DFT results

| formula | space group | case | method | remark | result |
|---|---|---|---|---|---|
| tetragonal Au₅GeSb | P4/mmm, tetragonal | - | LDA | - | volume 18 Å³ per atom |
| TiZnGa2 | P4/mmm | - | LDA | - | volume 14 Å³ per atom |
| fluorite-type PtSn₂ | - | -1% biaxial strain in the (111) plane | PBEsol | - | lowest optical phonon at the zone centre (negative if imaginary) 125.8 cm⁻¹ |
| tetragonal PdCuGa₂ | P4/mmm, tetragonal | - | MACE-MPA-0 (machine-learned potential) | - | lowest optical phonon at the zone centre (negative if imaginary) 63.04 cm⁻¹ |
| monoclinic N₂S₃O | Cc, monoclinic | at 4 GPa | r2SCAN+D3(BJ) | - | volume 15 Å³ per atom |
| tetragonal LaZnSi | P4/nmm, tetragonal | - | r²SCAN | - | density 5.570 g/cm³; mean distance to the nearest neighbour 2.789 Å; lattice constant a 4.396 Å; lattice constant c 7.171 Å; mean distance from the Si site to its 4 nearest neighbours 2.630 Å |
| orthorhombic TiNbGaAl | Pmmm, orthorhombic | -2% biaxial strain in the (100) plane | vdW-DF3-opt2 | - | volume 16 Å³ per atom |
| tetragonal MgBeGe₂As₄ | I4̄, tetragonal | - | SevenNet-l3i5 (machine-learned potential) | without LO-TO splitting | highest zone-center phonon frequency 450 cm⁻¹ |
| Y2C3N6 | C2/m | +2.4% biaxial strain in the (001) plane, other dimensions held | PBEsol | without LO-TO splitting | highest zone-center phonon frequency 2054 cm⁻¹ |
| monoclinic Lu₂TaBiO₈ | C2, monoclinic | - | PBEsol | - | lowest optical phonon at the zone centre (negative if imaginary) 83.98 cm⁻¹; mean electronic relative permittivity 5.836; long-wavelength refractive index (mean over directions) 2.416 |
| monoclinic YInSc₂Ga₂N₆ | Cm, monoclinic | - | PET-OMat-S (machine-learned potential) | - | formation energy -0.9 eV per atom |
| hexagonal CoSn | P6₃/mmc, hexagonal | - | LAK | - | volume 18 Å³ per atom |